Simulation summary

- CaMgSi2P4 (I-4): r2SCAN meta-GGA mean electronic relative permittivity 8.514, long-wavelength refractive index (mean over directions) 2.918
- Cs3HF2 (P-3m1): r2SCAN meta-GGA mean electronic relative permittivity 2.464, long-wavelength refractive index (mean over directions) 1.570, birefringence (extraordinary less ordinary index) -0.001
- KRhS2 (R-3m): GGA-PBEsol (remark: doubtful) mean electronic relative permittivity 10.30, mean lattice thermal conductivity at 300 K 11.91 W/(m K), lattice thermal conductivity across the c axis at 300 K 15.72 W/(m K), lattice thermal conductivity along the c axis at 300 K 4.281 W/(m K), mean lattice thermal conductivity at 300 K with a single isotope of each element 12.09 W/(m K), long-wavelength refractive index (mean over directions) 3.209
- Cs3Bi3SeS5 (Cm): GGA-PBEsol (remark: doubtful) mean electronic relative permittivity 8.127, long-wavelength refractive index (mean over directions) 2.851
- LiZnP (P4/nmm): GGA-PBEsol (remark: doubtful) mean electronic relative permittivity 10.28, long-wavelength refractive index (mean over directions) 3.207
- BeBiO3 (R3): DFT-LDA (remark: doubtful) mean electronic relative permittivity 6.740, long-wavelength refractive index (mean over directions) 2.596
- SrScTe3 (C2/m): r2SCAN meta-GGA mean electronic relative permittivity 8.274, long-wavelength refractive index (mean over directions) 2.877
- GaAlB3N5 (R3m): DFT-LDA mean electronic relative permittivity 4.992, long-wavelength refractive index (mean over directions) 2.234, birefringence (extraordinary less ordinary index) 0.011
- AsSe3S2F (P1): r2SCAN+D3(BJ) mean electronic relative permittivity 6.142, long-wavelength refractive index (mean over directions) 2.478
- Sr2PtSe (P4/mmm): GGA-PBEsol (remark: doubtful) mean electronic relative permittivity 8.578, mean lattice thermal conductivity at 300 K 5.103 W/(m K), lattice thermal conductivity across the c axis at 300 K 5.251 W/(m K), lattice thermal conductivity along the c axis at 300 K 4.806 W/(m K), mean lattice thermal conductivity at 300 K with a single isotope of each element 5.188 W/(m K), long-wavelength refractive index (mean over directions) 2.929
- Pb3CdSe4 (C2/m), -2.25% biaxial strain in the (010) plane: GGA-PBEsol (remark: doubtful) mean electronic relative permittivity 20.02, long-wavelength refractive index (mean over directions) 4.474
- SrClBr (P21/m): r2SCAN meta-GGA mean electronic relative permittivity 2.806, long-wavelength refractive index (mean over directions) 1.675
- K3Ag3P2 (R-3m): r2SCAN meta-GGA mean electronic relative permittivity 6.823, long-wavelength refractive index (mean over directions) 2.612
- Li4Ag4Se3S (Cm): r2SCAN meta-GGA (remark: doubtful) mean electronic relative permittivity 6.016, long-wavelength refractive index (mean over directions) 2.453
- MgZn5S4Se2 (P3m1), -2% biaxial strain in the (0001) plane: r2SCAN+D3(BJ)-ATM mean electronic relative permittivity 5.400, long-wavelength refractive index (mean over directions) 2.324, birefringence (extraordinary less ordinary index) 0.025
- MgZnHfTiN4 (P2/m), +2.4% biaxial strain in the (001) plane, other dimensions held: GGA-PBEsol (remark: doubtful) mean electronic relative permittivity 11.09, long-wavelength refractive index (mean over directions) 3.330
- Sc2InAlN4 (Cmmm): DFT-LDA (remark: doubtful) mean electronic relative permittivity 10.42, long-wavelength refractive index (mean over directions) 3.228
- Cs6OSe2 (P-3m1): r2SCAN+D3(BJ) mean electronic relative permittivity 4.002, long-wavelength refractive index (mean over directions) 2.000, birefringence (extraordinary less ordinary index) 0.015
- Na2BaSrAs2 (P-4m2): PBEsol+D3(BJ) (remark: doubtful) mean electronic relative permittivity 6.793, long-wavelength refractive index (mean over directions) 2.606
- K2ScH5 (P4/mmm): BLYP mean electronic relative permittivity 2.734, long-wavelength refractive index (mean over directions) 1.654, birefringence (extraordinary less ordinary index) 0.125
- Al6AsN5 (P31m): GGA-PBEsol mean electronic relative permittivity 5.879, mean lattice thermal conductivity at 300 K 44.44 W/(m K), lattice thermal conductivity across the c axis at 300 K 42.94 W/(m K), lattice thermal conductivity along the c axis at 300 K 47.43 W/(m K), mean lattice thermal conductivity at 300 K with a single isotope of each element 44.45 W/(m K), long-wavelength refractive index (mean over directions) 2.425
- Cs2K2AgAuSb2 (P-1): r2SCAN+D3(BJ)-ATM (remark: doubtful) mean electronic relative permittivity 6.451, long-wavelength refractive index (mean over directions) 2.540
- ZnCdSi2Ge2O10 (C2): r2SCAN+D3(BJ) mean electronic relative permittivity 3.495, long-wavelength refractive index (mean over directions) 1.869
- NaTlInNbTe4 (I222): r2SCAN meta-GGA (remark: doubtful) mean electronic relative permittivity 9.805, long-wavelength refractive index (mean over directions) 3.131